Computed values

Task: estimate the DD-RSH-CAM result for an Au interstitial in B-Ta2O5 (space group C2/c) (remark: this charge state isn't settled).
Answer: dNN(Au–O) at q = +5 1.92 Å, dNN(Au–O) at q = +3 1.96 Å and dNN(Au–O) at q = +1 2.01 Å

Task: estimate the harmonic transition-state theory on optB88-vdW//rev-vdW-DF2 result for the reaction of Ti(N(CH3)2)2Cl2* with AlH2* to form Ti(N(CH3)2)2Cl* and AlH2Cl* on Al-terminated Al3Ti(110) (remark: the same calculation in rev-vdW-DF2 missed its lab check on barriers).
Answer: log10 of the forward rate constant in site⁻¹ s⁻¹ at 200 °C and unit coverages 7.5, log10 of the forward rate constant in site⁻¹ s⁻¹ at 300 °C and unit coverages 8.5, log10 of the forward rate constant in site⁻¹ s⁻¹ at 400 °C and unit coverages 9.2 and base-10 logarithm of the per-site reverse rate constant in s⁻¹ at 300 °C and unit coverages 5.7

Q: What does ωB97X-D3(BJ) give for the gas-phase protolysis Ni(tmeda)Cl2 + N2H4 → Ni(NH2NH)(tmeda)Cl + HCl (tmeda: tetramethylethylenediamine)?
A: The Ni–Cl interatomic distance for the bond that reacts in the first reactant is 2.21 Å, the Ni–Cl Mayer bond order in the first reactant (reacting bond) is 0.83, the first reactant's Hirshfeld charge on nickel is 0.28 e, the second reactant's reacting H–N bond length is 1.02 Å and the second-reactant Mayer bond order for the H–N bond that undergoes reaction is 0.99.

Task: estimate the HSE06 on r2SCAN geometries result for an O atom (bonded to 2 In, 1 Ga and 1 Zn at 1.87 to 2.22 Å) in amorphous mixed oxide of indium, gallium and zinc in the atomic proportions 2:1:3 (quenched structure 1, no defects) (remark: such values missed their lab check; a learned potential made the glass).
Answer: ¹⁷O quadrupole coupling C_Q (eQV_zz/h) -2.82 MHz

Q: What does ωB97M-V/SMD//B3LYP-D4 with 12 explicit outer waters give for the deprotonation of [AlCl(H2O)5]²⁺ in water to give [AlCl(OH)(H2O)4]⁺ and H⁺ (remark: this method missed its lab check; the method's mean absolute error on like measurements is 1.6 log units)?
A: The negative base-10 logarithm of the acid dissociation constant at 25 °C is 4.6 and the standard free energy of reaction (ΔG°_r, 25 °C) is 26.5 kJ mol⁻¹.

Q: What does RPBE on rescaled r2SCAN geometries give for O trapped at a vacancy in Ti (space group P63/mmc) (O next to 5 Ti, including the vacancy's formation, O taken from H2O with release of H2) (remark: not checked against measurements; a site further from the vacancy may bind it more)?
A: The dissolution energy neglecting zero-point vibrations is -0.70 eV and the zero-point-corrected dissolution energy (zero-point term from r²SCAN) is -0.91 eV.

Q: What does HISS give for a Si dangling bond (backed by two Ge and one O) with added S near the interface of HfO2/SiO2 on Si0.75Ge0.25(001) strained to Si (lower Si0.75Ge0.25 (001) face against SiO2, interface 4, 0.4 Å into Si0.75Ge0.25) (remark: one site in one model; the site was built around H, so may be tight; a lower structure may be missing; not checked against measurements)?
A: The passivation reaction energy (negative if exothermic) exchanging atoms with orthorhombic S8 (Fermi level at mid-gap of Si0.75Ge0.25) is -1.58 eV and the passivation reaction energy (negative if exothermic) from H2S, releasing H2 (Fermi level at mid-gap of Si0.75Ge0.25) is -1.08 eV.

Q: What does LC-ωPBE-D3(BJ)/SMD//B3LYP-D4 with no outer waters give for the aqueous conversion of [Co(S2O3)(H2O)5] (octahedral, quartet, ligand bound by 1 S) to [Co(S2O3)(H2O)4] (octahedral, quartet, ligand bound by 1 S and 1 sulfuryl O) (balanced by liquid water; ligand, in any protonation state: thiosulfate) (remark: not checked against measurements)?
A: The standard Gibbs energy change (ΔG°, 25 °C) is -0.5 kJ mol⁻¹.

Task: estimate the r2SCAN+rVV10//rev-vdW-DF2 result for the reaction Ta((CH3)3CN)(N(CH3)2)N* → Ta((CH3)3CN)(N(CH3)2)* + N* on N-terminated ε-TaN(10-11) (remark: this method puts whole depositions too far uphill).
Answer: ΔE of reaction with adsorbates at infinite separation 0.70 eV

Q: What does rev-vdW-DF2 give for Al(pentane-2,4-dionato)I2 adsorbate on RhAl(110) with mixed Al/Rh termination (acac: acetylacetonate) (remark: this method missed its lab check; an adsorbate has partly split; some starts fell apart, so it may be short-lived)?
A: The chemisorption or physisorption energy (negative if bound) is -3.10 eV and the formation energy relative to Al(s), CH4(g), H2O(g), HI(g) and H2(g) is -1.68 eV.

Q: What does DLPNO-CCSD(T)/CBS//B3LYP-D4 plus ωB97M-V/SMD solvation give for the aqueous-phase silicon–carbon bond oxidation of Si(OH)3-CH3 (a model cluster for a low-dielectric-constant organosilicate) with H2O2 as the oxidant (3 extra explicit H2O, [etchant] = 1 M, multistep oxidation pathway) (remark: this method missed its lab check; the change with temperature is unreliable)?
A: The log10 of the Eyring rate constant per bond (s⁻¹) at 80 °C and 1 M etchant is -14.0.

Task: estimate the RPBE result for the fcc Cu(111) / 1 atomic plane of hcp Ru(0001) / fcc Cu(111) junction (bottom-up layer order, 13:12:13 surface meshes in the common cell, largest strain 1.8%, in-plane misorientation of close-packed rows 16° between layers 1 and 2 and 16° between layers 2 and 3, crystal axes of the two leads aligned) (remark: the same calculation in r2SCAN missed its lab check; an idealized interface; a layer is distorted or partly rebuilt; a lower structure may exist).
Answer: Wad of the Ru/upper Cu interface 2.86 J m⁻²

Q: What does ωB97M-V//ωB97X-D3(BJ) give for the gas-phase dissociation WO(OMe)2 → W(OMe)2 + O (remark: not checked against measurements; a ground state's spin is unsure)?
A: The BDE(0 K) is 7.22 eV.

Q: What does PBEsol ΔSCF on r2SCAN+rVV10 geometries give for a surface Ni atom (bonded to 6 Al and 3 Ni, and to P of the adsorbate; 0.2 Å below the adsorbate-free surface's top heavy atom; one of 2 alike) beside reacted PCl3 (split into P (on Al and Ni) and 3 × Cl (on Al and Ni)) on clean NiAl(110) slab (areal coverage of 1.08 per square nanometer) (remark: its lab check passed, but had no case like this; other products may be lower)?
A: The EB(Ni 2p3/2) (EF = 0, calibrated to one experimental line) is 852.82 eV and the Ni 2p3/2 BE shift from the substrate signal is -0.05 eV.

Q: What does GGA-PBEsol give for CaCuBi (space group P63/mmc) (r2SCAN structure) (remark: without dispersion, so weakly bound layers or chains may lie too far apart; its Fermi surface is small, so slight doping could change this greatly; it has a gap, or nearly one, in some functional, so may be no metal)?
A: The ballistic conductance per unit area across the (0001) plane is 0.0220 ×10¹⁵ S/m², the ballistic conductance per unit area across the (10-10) plane is 0.0477 ×10¹⁵ S/m², the ballistic conductance per unit area across the (11-20) plane is 0.0489 ×10¹⁵ S/m² and the ballistic conductance per unit area across the (10-11) plane is 0.0443 ×10¹⁵ S/m².

Q: What does DD-RSH-CAM give for interstitial B in wurtzite AlN (space group P63mc) (remark: a lower state may be missing; this method missed its lab check)?
A: The (+/0) level relative to the valence band maximum is 4.63 eV, the (+/0) level's depth below the conduction band minimum is 1.77 eV, the (0/-) level relative to the valence band maximum is 5.08 eV, the (0/-) level's depth below the conduction band minimum is 1.32 eV, the (-/2-) level relative to the valence band maximum is 5.66 eV and the (-/2-) level's depth below the conduction band minimum is 0.73 eV.

Q: What does r2SCAN+rVV10 give for a surface Ti atom (bonded to 8 Si, and to Co of the adsorbate; level with the adsorbate-free surface's top heavy atom) beside reacted CoCp(CO)2 (split into C5H5Co (on Si and Ti), CO (on Ti) and CO (on Si and Ti)) on bare C54-TiSi2(001) (coverage 0.64 per nm²) (remark: the thin slab distorts; the surface is metastable, as it has a lower form; other products may be lower)?
A: The Ti-Si bond length (min) is 2.54 Å, the length of the longest titanium–silicon bond is 2.86 Å and the Ti–Co bond length to the adsorbate is 2.53 Å.

Q: What does ωB97M-V/C-PCM//B3LYP-D4 give for the reaction HCl + Zr(OH)3(NHZrF3) → ZrF3Cl + Zr(OH)3(NH2) in aqueous solution (purely implicit solvation in pure water, undissociated molecules at 1 M) (remark: checked against only a few measurements)?
A: The reaction free energy at 25 °C is -58.2 kJ mol⁻¹.

Task: estimate the DD-r2SCAN result for a C substitutional on Al neighboring a C substitutional on Al in α-Al2O3 (space group R-3c) (most stable configuration of each charge state) (remark: not checked against measurements).
Answer: (3+/2+) level relative to the valence band maximum 1.31 eV, pressure derivative of the (+3/+2) level position above the valence-band maximum -15 meV/GPa and pressure dependence of the (+3/+2) level depth below EC, d(EC − ET)/dP 65 meV/GPa

Task: estimate the LDA on r2SCAN+rVV10 geometries result for a free-standing (001) film of 6 cation layers cut from polar orthorhombic (Pca21) ZrO2 (polar axis c, with 2 NH3 taken up on each face per 27 Å² cell, faces named by its polarization as cut) (remark: not checked against measurements; the film left that phase as it relaxed, and what it became depends on the search).
Answer: slab energy in excess of the bulk crystal and free NH3 at 0 K, divided by the total area of both surfaces 0.071 J m⁻² and E_rel w.r.t. monoclinic P21/c bulk and NH3(g) at 0 K 59.7 meV per cation

Task: estimate the LAK on r2SCAN geometries result for an O atom (neighbours Ga at 1.91 Å (which has 4 O), In at 2.18 Å (5 O), In at 2.27 Å (6 O), In at 2.42 Å (4 O); 3.4 Å from the defect) at an O vacancy (charge +1; the missing O was bonded to 1 In and 2 Ga; nearest metals In at 2.1 Å, Ga at 2.3 Å, Ga at 2.4 Å, In at 3.1 Å and Ga at 3.5 Å) in amorphous In-Ga oxide (In:Ga = 1:2) (remark: a learned potential made the glass; this form is never the stable one in HSE06).
Answer: spin-up minus spin-down s-electron count in the atomic PAW sphere 0.007 electrons and on-site p spin magnetisation within the PAW radius 0.053 electrons

Q: What does PBE0-D3(BJ) give for the gas-phase reaction ZnMe(NMe2) → ZnMe + NMe2 (remark: not checked against measurements)?
A: The DH_298 (bond dissociation enthalpy) is 273.2 kJ mol⁻¹ and the reaction entropy at 298 K and 1 bar is 162 J/(mol K).

Q: What does CCSD(T)//ωB97X-D3(BJ) give for the electron-induced heterolytic cleavage SO2Cl → SOCl⁺ + O⁻ in the gas phase (remark: not checked against measurements)?
A: The thermochemical threshold at 0 K is 11.65 eV.

Q: What does PBEsol at r2SCAN's lattice give for a B substitutional on Si neighboring the N vacancy in Si2N2O (space group Cmc2_1) (charge 0, C1 symmetry, local vibrational mode: the highest of 2, mainly a stretch of O-B) (remark: its lab check passed, but had no case like this; may lie within the host's longitudinal optical band)?
A: The harmonic vibrational frequency is 1239 1/cm.

Task: estimate the CCSD(T) with measured sublimation enthalpies and rev-vdW-DF2's formation energy of the solid result for the reaction 3 MoCl5(g) + 6 SiH3CH3(g) → Mo3Si(s) + 5 SiCl3CH3(g) + 17/2 H2(g) + CH4(g).
Answer: ΔH(298 K) of reaction -17.84 eV

Task: estimate the RPBE//r2SCAN+rVV10 result for the reaction Mg* + F* + HCl(g) → MgCl* + HF(g) at a top Mg atom (originally bonded to 5 F) on MgF2(110) (1.58 nm² surface cell) (remark: not checked against measurements; a state may be metastable).
Answer: ΔE_rxn for the ligand-uptake step 1.11 eV

Task: estimate the transition-state theory on ωB97M-V//r2SCAN+rVV10 result for the reaction [CH3O3S]* + HfCl4 → Cl* + [CH3O3S]HfCl3* at a full inhibitor layer of methanesulfonic acid (bound by MeSO3H + OH* → CH3SO3* + H2O; 4.2 per nm²), less one molecule per cell, on non-crystalline HfO2 with 6.7 surface OH groups per square nanometer (1.19 nm² supercell, gas pressure 10 Pa) (remark: not checked against measurements; one patch of a glass that a learned potential made; other bonds change too; the product can fall back, so it assumes a further step that takes 1 s; the reference layer relaxed to a lower form; with estimated vibrations).
Answer: log10 of the net rate per site in s⁻¹ at 150 °C, for this reaction in the absence of competing ones -5.0, log10 of the net rate per site in s⁻¹ at 250 °C, for this reaction in the absence of competing ones -4.6 and log10 of the net rate per site in s⁻¹ at 350 °C, for this reaction in the absence of competing ones -5.9

Task: estimate the HSE result for the O vacancy in Ru(0001)/a-SiO2/Ru(0001) with Δn_O = +1.1 nm⁻² (distance to the outermost electrode plane 1.8 Å, interface 2, neighbours: 2 Ru, 1 Si, sheet density 10.5×10¹³ cm⁻²) (remark: one site in one model; run without spin; not checked against measurements).
Answer: E_f at the electrode's EF (O2 molecule reference) 4.18 eV, scavenging energy for moving this site's O to an interstitial site inside the electrode (negative = favourable) 5.34 eV and energy to move O from this site to the nearer interface (negative if favorable) 1.31 eV

Task: estimate the HSE06 on r2SCAN geometries result for an In atom (bonded to 6 O; 3.61 Å from the defect) at interstitial H (charge -1; as H on metal; nearest metals In at 1.8 Å, In at 1.9 Å, In at 2.6 Å, Zn at 3.2 Å and In at 3.6 Å) in amorphous InGaZnO4 cooled from the melt at 270 K/ps (remark: such values missed their lab check, which had only other elements; a learned potential made the glass; usually not the lowest form at this charge).
Answer: ¹¹⁵In quadrupolar coupling constant C_Q -99 MHz

Task: estimate the PBE0-D3(BJ)//ωB97X-D3(BJ) result for the reactant complex of the gas-phase abstraction Ir(MeCp)(cod) + OH → Ir(cyclo[CH2CH2CHCHCH2CHCHCH])(MeCp) + H2O (doublet; cod: 1,5-cyclooctadiene) (remark: not checked against measurements).
Answer: enthalpy change from the free reactants at 298 K -62.8 kJ mol⁻¹

Task: estimate the r2SCAN+rVV10 result for an unsupported 7-cation-layer Hf0.5Zr0.5O2 (001) slab cleaved from the tetragonal P42/nmc phase (pristine surface, alternating planes of hafnium and zirconium, indexed using lattice parameters 3.6, 3.6 and 5.2 Å) (remark: not checked against measurements).
Answer: surface energy per unit area (mean of both faces) 1.70 J m⁻², energy with respect to the bulk monoclinic (P21/c) phase 483.5 meV per cation, bulk energy of the parent phase with respect to monoclinic P21/c bulk 94.5 meV per cation and magnitude of the vacuum potential step across the slab 0.01 eV

Task: estimate the GGA-PBEsol result for Mg-Zr co-doped wurtzite AlN with 16.7% Mg and 16.7% Zr on the cation sites ((0001) thin film under -2% biaxial strain, one quasirandom Al32Mg8Zr8N48 supercell) (remark: the same calculation in r2SCAN+rVV10 missed its lab check).
Answer: kt² 10.9 %